First-principles data

B2GP-PLYP-D3(BJ)//ωB97X-D3(BJ) gives the gas-phase dissociative ionization e⁻ + ZnH(CF3) → Zn(CF3)⁺ + H + 2 e⁻ (remark: not checked against measurements) a thermodynamic threshold (T = 0 K) of 11.48 eV.
CCSD(T)//ωB97X-D3(BJ) predicts that the EI fragmentation In(NH<sub>2</sub>)<sub>2</sub> + e⁻ → [NH<sub>2</sub>]⁺ + In(NH<sub>2</sub>) + 2e⁻ (gas phase) (remark: not checked against measurements) has a thermodynamic threshold (T = 0 K) of 12.29 eV.
PBE0-D3(BJ)//ωB97X-D3(BJ) gives electron-impact dissociative attachment of InH<sub>2</sub>F gas forming InHF and H⁻ (remark: not checked against measurements) a thermodynamic threshold (T = 0 K) of 2.21 eV.
B2GP-PLYP-D3(BJ)//ωB97X-D3(BJ) gives the gas-phase dissociative ionization e⁻ + IrCp(CNMe) → Ir(CNMe) + Cp⁺ + 2 e⁻ (CNMe: methyl isocyanide) (remark: not checked against measurements; a ground state's spin is unsure) a thermodynamic threshold (T = 0 K) of 11.40 eV.
B2GP-PLYP-D3(BJ)//ωB97X-D3(BJ) gives the gas-phase ion-pair formation e⁻ + MoOCl(NEtMe) → MoO(NEtMe)⁺ + Cl⁻ + e⁻ (remark: not checked against measurements; a ground state's spin is unsure) a thermodynamic threshold (T = 0 K) of 7.98 eV.
B2GP-PLYP-D3(BJ)//ωB97X-D3(BJ) predicts that BCl<sub>2</sub>(NH<sub>3</sub>)⁺ formation from gas-phase BCl<sub>3</sub>(NH<sub>3</sub>) (e⁻ + BCl<sub>3</sub>(NH<sub>3</sub>) → BCl<sub>2</sub>(NH<sub>3</sub>)⁺ + Cl + 2e⁻) (remark: not checked against measurements) has a thermodynamic threshold (T = 0 K) of 10.44 eV.
ωB97M-V//ωB97X-D3(BJ) predicts that the gas-phase dissociative ionization e⁻ + Mo(C2H4)(CO) → Mo(CO) + C2H4⁺ + 2 e⁻ (remark: not checked against measurements; a ground state's spin is unsure) has a thermodynamic threshold (T = 0 K) of 11.75 eV.
CCSD(T)//ωB97X-D3(BJ) predicts that the gas-phase DEA process e⁻ + Sc(NH<sub>2</sub>) → Sc + NH<sub>2</sub>⁻ (remark: not checked against measurements; spin-contaminated) has a thermodynamic threshold (T = 0 K) of 3.07 eV.
PBE0-D3(BJ)//ωB97X-D3(BJ) predicts that the gas-phase dissociative electron attachment e⁻ + GaMe2(CH2Ph) → GaMe2 + CH2Ph⁻ (remark: not checked against measurements) has a thermodynamic threshold (T = 0 K) of 1.81 eV.
CCSD(T)//ωB97X-D3(BJ) gives the gas-phase ion-pair formation e⁻ + SiMe2(iBu) → SiMe(iBu)⁺ + CH3⁻ + e⁻ (remark: not checked against measurements) a thermodynamic threshold (T = 0 K) of 10.11 eV.
B2GP-PLYP-D3(BJ)//ωB97X-D3(BJ) gives the gas-phase ion-pair formation e⁻ + BCl(NH3) → BCl⁻ + NH3⁺ + e⁻ (remark: not checked against measurements) a thermodynamic threshold (T = 0 K) of 10.34 eV.
PBE0-D3(BJ)//ωB97X-D3(BJ) predicts that the dissociative (e,2e) reaction of gas-phase SbI<sub>3</sub> leading to neutral SbI<sub>2</sub> and the I⁺ ion (remark: not checked against measurements) has a thermodynamic threshold (T = 0 K) of 12.46 eV.